Calculated properties

BaPdTe [I4$_1$md] by HSE06 (remark: doubtful: it includes the strain energy of another functional's geometry) => formation energy -1.46 eV/atom
SrIn$_5$ [F$\bar{4}$3m], neutral Sr on the In site ($\mathrm{Sr_{In}}$) (6-fold site), supercell of 24 atoms by LDA => density of states within about 0.4 eV of the Fermi level 0.503 states/eV per atom